DFT results

r²SCAN+rVV10 predicts that Rb2ZrAs2 [P42/mcm] has a lowest optical phonon frequency at Γ of 16 cm^-1 and a highest zone-centre phonon wavenumber with the longitudinal-optical (LO) correction of 293 cm^-1.
r²SCAN+U predicts that bixbyite Ti2O3 [Ia-3] has a calculated Kane parameter Ep for the transition across the lowest direct bandgap of 0.00 eV, a calculated energy of the absorption threshold above the fundamental gap of 0.20 eV, an optical anisotropy Δn (589 nm) of 0.000 and an index of refraction n for 589 nm light of 2.14.
hybrid DFT (HSE06) predicts that InGeAsS [R3m] has a calculated bandgap of 1.45 eV.
DFT (r2SCAN) gives AgIn2AsS2 [Cmc21] a calculated Eg^dir of 0.45 eV.